Relaxed structures from a DFT study of the aqueous cleavage of the Si-Ge bond of SiF3-Ge(GeH3)3 (a cluster model of SiGe) by HF2⁻; 3 further explicit waters

They can include metastable forms and fragments. Learned potentials proposed many of the starting structures.

The reactants' complex (5 F, 4 Ge, 16 H, 3 O and 1 Si atoms, charge -1, singlet), relaxed in B3LYP-D4 in a continuum of water:
29
pbc="F F F"
F -3.107 -2.044 -0.882
Si -1.871 -0.997 -1.114
F -2.637 0.088 -2.028
F -0.951 -1.909 -2.072
Ge -1.14 -0.43 1.067
Ge -1.366 1.98 1.387
Ge 1.141 -1.245 1.385
Ge -2.623 -1.599 2.617
F -0.07 0.534 -1.652
F -0.618 2.306 -3.131
O 1.871 1.855 -0.361
O 3.944 0.25 -1.163
O 1.97 -0.765 -2.954
H -1.531 2.719 0.047
H -2.602 2.266 2.266
H -0.116 2.524 2.108
H 1.107 -2.476 2.315
H 2.001 -0.154 2.052
H 1.79 -1.655 0.052
H -4.091 -1.174 2.407
H -2.525 -3.127 2.426
H -2.227 -1.268 4.072
H -0.412 1.55 -2.506
H 1.11 1.364 -0.753
H 1.72 1.831 0.596
H 4.075 -0.428 -0.483
H 3.243 0.843 -0.791
H 2.723 -0.478 -2.395
H 1.192 -0.361 -2.513

The products' complex (5 F, 4 Ge, 16 H, 3 O and 1 Si atoms, charge -1, singlet), relaxed in B3LYP-D4 in a continuum of water:
29
pbc="F F F"
F -2.455 -0.996 2.71
Si -1.416 -2.3 2.462
F -0.332 -3.509 2.011
F -0.086 -1.289 2.867
Ge 0.669 1.456 -1.454
Ge 1.292 3.429 -2.74
Ge -1.258 0.359 -2.481
Ge 0.166 2.117 0.84
F -1.537 -2.84 4.045
F -2.711 -3.256 1.955
O 0.93 -2.255 -0.58
O -1.269 -1.666 0.666
O 2.251 -1.104 1.501
H 0.116 4.429 -2.77
H 2.511 4.146 -2.118
H 1.644 3.063 -4.199
H -1.659 1.072 -3.791
H -2.472 0.396 -1.529
H -0.953 -1.116 -2.815
H -0.197 3.617 0.885
H -1.037 1.331 1.399
H 1.372 1.891 1.778
H 2.402 -0.159 1.341
H 1.544 -1.83 0.073
H -1.394 -0.706 0.58
H -0.425 -1.906 0.151
H 1.002 -1.717 -1.384
H 1.866 0.476 -1.454
H 1.436 -1.134 2.049

An intermediate (5 F, 4 Ge, 16 H, 3 O and 1 Si atoms, charge -1, singlet), relaxed in B3LYP-D4 in a continuum of water:
29
pbc="F F F"
F 0.14 -0.347 -2.815
Si -0.519 0.37 -1.419
F -1.151 1.161 -0.005
F -0.656 1.868 -2.259
Ge -0.211 -1.708 -0.112
Ge 1.685 -3.089 -0.815
Ge -2.1 -3.266 -0.126
Ge 0.202 -1.344 2.275
F 1.112 0.856 -0.932
F -2.096 -0.053 -1.89
O 0.131 4.29 -1.417
O 1.57 3.05 0.279
O -0.099 2.434 2.104
H 3.016 -2.294 -0.809
H 1.925 -4.334 0.079
H 1.514 -3.625 -2.26
H -1.869 -4.555 0.706
H -2.453 -3.74 -1.56
H -3.39 -2.616 0.439
H 0.582 -2.627 3.06
H 1.355 -0.335 2.519
H -1.036 -0.751 2.997
H -0.609 4.783 -1.03
H 0.977 2.894 1.109
H -0.262 3.459 -1.777
H 1.518 2.163 -0.199
H 0.279 1.813 2.747
H 1.025 3.672 -0.344
H -0.581 1.871 1.455

An intermediate (5 F, 4 Ge, 16 H, 3 O and 1 Si atoms, charge -1, singlet), relaxed in B3LYP-D4 in a continuum of water:
29
pbc="F F F"
F 2.783 0.728 -0.47
Si 1.734 0.532 0.857
F 2.697 1.494 1.775
F 0.721 0.284 2.241
Ge -0.087 1.399 -0.431
Ge -2.277 1.269 0.631
Ge 0.404 3.766 -0.793
Ge -0.231 0.396 -2.654
F 2.168 -1.064 0.947
F 0.473 -3.747 3.372
O -0.829 -1.951 2.388
O 1.341 -2.738 -1.174
O -1.229 -2.514 -0.212
H -2.21 1.655 2.125
H -3.265 2.238 -0.058
H -2.882 -0.148 0.532
H 1.754 3.949 -1.522
H 0.485 4.539 0.544
H -0.692 4.432 -1.654
H -0.668 1.445 -3.702
H 1.126 -0.185 -3.11
H -1.268 -0.749 -2.686
H 1.797 -2.224 -0.483
H -0.061 -2.994 2.955
H -0.298 -1.126 2.383
H 1.465 -2.219 -1.985
H -0.334 -2.587 -0.626
H -1.624 -1.724 -0.613
H -0.992 -2.155 1.425

An intermediate (5 F, 4 Ge, 16 H, 3 O and 1 Si atoms, charge -1, singlet), relaxed in B3LYP-D4 in a continuum of water:
29
pbc="F F F"
F 3.072 0.117 -1.311
Si 3.032 1.591 -0.633
F 2.735 2.302 -2.108
F 4.411 2.432 -0.462
Ge -0.514 -1.202 -0.353
Ge -2.9 -0.898 0.259
Ge -0.65 0.249 -2.36
Ge -0.848 -3.335 -1.574
F 3.317 0.87 0.892
F 1.641 2.205 -0.039
O 1.494 -0.607 2.094
O -0.906 2.307 1.279
O 0.096 0.999 3.405
H -3.357 -1.775 1.461
H -3.958 -1.17 -0.854
H -3.21 0.562 0.72
H 0.593 0.137 -3.288
H -0.752 1.762 -2.013
H -1.864 -0.02 -3.3
H -2.01 -3.364 -2.612
H 0.409 -3.774 -2.38
H -1.14 -4.536 -0.627
H 0.887 -0.872 1.298
H 2.231 -0.071 1.696
H 0.91 0.053 2.686
H -1.601 1.751 0.889
H -0.151 2.228 0.669
H -0.354 1.512 2.676
H -0.612 0.546 3.889

An intermediate (5 F, 4 Ge, 16 H, 3 O and 1 Si atoms, charge -1, singlet), relaxed in B3LYP-D4 in a continuum of water:
29
pbc="F F F"
F -1.057 -1.655 1.661
Si -0.661 -2.045 0.026
F -0.43 -2.326 -1.631
F 0.602 -3.068 0.491
Ge 0.922 -0.129 -0.062
Ge 0.19 2.213 -0.09
Ge 2.516 -0.125 1.798
Ge 2.324 -0.255 -2.065
F -3.109 1.003 1.159
F -1.783 -3.302 0.096
O -2.133 -0.908 -0.52
O -1.629 0.284 -2.832
O -1.472 0.649 2.892
H -0.112 2.767 1.327
H 1.284 3.144 -0.677
H -1.085 2.474 -0.931
H 1.797 0.043 3.163
H 3.568 1.012 1.726
H 3.317 -1.449 1.894
H 3.03 -1.628 -2.204
H 1.479 -0.081 -3.356
H 3.44 0.82 -2.14
H -2.459 -0.225 0.112
H -0.734 1.273 2.786
H -1.963 -0.443 -1.395
H -1.554 1.233 -2.634
H -1.135 -0.216 2.56
H -2.427 0.92 1.921
H -0.726 0.019 -3.076

An intermediate (5 F, 4 Ge, 16 H, 3 O and 1 Si atoms, charge -1, singlet), relaxed in B3LYP-D4 in a continuum of water:
29
pbc="F F F"
F -0.27 1.712 1.726
Si -1.453 0.724 0.99
F -2.618 -0.355 0.379
F -2.634 1.562 1.768
Ge -0.628 1.282 -1.18
Ge -2.051 0.467 -2.98
Ge 1.566 0.23 -1.394
Ge -0.294 3.685 -1.425
F 0.537 -4.186 1.144
F -1.347 -2.955 1.661
O -0.799 -0.596 1.901
O 1.53 -0.584 2.872
O 2.65 -2.488 1.327
H -1.496 0.867 -4.366
H -2.163 -1.073 -2.947
H -3.481 1.044 -2.866
H 2.507 0.68 -0.254
H 1.457 -1.311 -1.326
H 2.242 0.592 -2.736
H 0.255 4.028 -2.828
H 0.713 4.218 -0.381
H -1.619 4.458 -1.239
H 1.915 -3.135 1.227
H -1.082 -1.594 1.771
H 1.975 0.261 2.703
H 0.151 -0.537 2.326
H 2.761 -2.109 0.441
H 2.007 -1.255 2.308
H -0.328 -3.633 1.378
